Task: estimate the r²SCAN result for an O atom (bonded to 1 In and 2 Ga; 3.60 Å from the defect) at an O vacancy holding two H (charge 0; as two H on metals; the missing O was bonded to 1 In, 1 Ga and 1 Zn; nearest metals Zn at 2.1 Å, In at 2.1 Å, Zn at 2.7 Å, Ga at 3.0 Å and Ga at 3.1 Å) in InGaZnO4 (amorphous, quench rate = 3 K/ps) (remark: not checked against measurements; a learned potential made the glass; with the core hole its sign may differ).
Answer: initial-state O 1s core-level binding energy shift relative to the O average in the defect-free film 0.17 eV and initial-state O 1s core-level binding energy shift relative to the same atom in the defect-free structure -0.21 eV